Calculated properties

| Compound | Symmetry | System | Functional | Remark | Result |
|---|---|---|---|---|---|
| Co3Cr4(PO4)6 | P-1 | at T = 300 K | r2SCAN+U | - | cubic forces at classical thermal displacements percent of harmonic 13; four phonon percent of heat carrying phonons scattering 8; tunnelling percent of conductivity 8 |
| Ba2Cu3O4F2 | I4/mmm | at 300 K | r²SCAN | - | median speed (heat carriers along the worst direction) 1.4 km/s; median lifetime (heat carriers along the worst direction) 3.4 ps |
| barium borate | R-3c | at T = 300 K | r²SCAN | - | frequency below which heat is carried in 100 nm grains (50%) 43 cm-1; frequency below which heat is carried in 100 nm grains (90%) 113 cm-1 |
| CdZnS2 | I-42d | - | r²SCAN | without LO-TO splitting | top optical phonon 316 cm-1 |
| BaYAuTe2Se | Cmcm | holes | r2SCAN + spin-orbit coupling | The undoped crystal's own electrons and holes change the coefficient by 10 μV/K or more up to 10¹⁸ per cm³ at 900 K, and the second set's often at heavier doping and lower temperature too. Those values hang on the gap, and on giving electrons and holes the same relaxation time. r2SCAN usually makes a gap too narrow. HSE06 gives these bands a gap of 1.18 eV | highest power factor over relaxation time (300 K) 2.7 ×10¹⁰ W/(m K² s); highest power factor over relaxation time (600 K) 9.2 ×10¹⁰ W/(m K² s); highest power factor over relaxation time (900 K) 18 ×10¹⁰ W/(m K² s) |
| ordered NiGe0.125Si0.875 | P-1 | at T = 600 K | r²SCAN | metallic, and in good metals electrons carry most of the heat; the lattice part leaves out scattering by electrons, so may be too high | lattice thermal conductivity within one 100 nm grain (a) 3.2 W/(m K); lattice thermal conductivity within one 100 nm grain (b) 3.1 W/(m K); lattice thermal conductivity within one 100 nm grain (c) 3.0 W/(m K) |
| TaV2MoO6 | R3 | - | r2SCAN+U and HSE06 | - | largest longitudinal e 0.79 C/m²; largest longitudinal d 4.2 pC/N; largest shear d 8.0 pC/N; size of hydrostatic d 1.8 pC/N; largest longitudinal g 30.3 mV m/N; largest thickness coupling k2 1.5 % |
| Na2HfSi2O7 | P-1 | - | r²SCAN | - | isochoric specific heat at 298 K 0.538 J/(g K) |